First-principles data

Cs2TeS3 in P21/c; r2SCAN+rVV10; E_f: -0.92 eV per atom